{"compound": "methyl-functionalized amorphous SiO₂ (model of SiOCH) with 2.8 Si-CH₃/nm² and 1.4 OH/nm²", "system": "MoF6 adsorbed, 1.45 nm² supercell", "method": "ωB97M-V//r²SCAN+rVV10", "remark": "not checked against measurements; one patch of a glass that a learned potential made; the slab may have a lower form", "adsorption energy of the intact molecule, negative when bound [eV]": -0.49}